{"compound": "rhombohedral TiMo4", "space_group": "R-3m, rhombohedral", "method": "r2SCAN", "single-crystal elastic constant C11 [GPa]": 363, "single-crystal elastic constant C12 [GPa]": 168, "single-crystal elastic constant C13 [GPa]": 187, "single-crystal elastic constant C33 [GPa]": 332, "single-crystal elastic constant C44 [GPa]": 121, "single-crystal elastic constant C14 [GPa]": 24.8}
{"compound": "orthorhombic ZrPt2Al4", "space_group": "Pnma, orthorhombic", "method": "r2SCAN", "DOS at E_F with SOC [per eV per atom]": 0.38, "cohesive energy with SOC [eV/atom]": 5.30}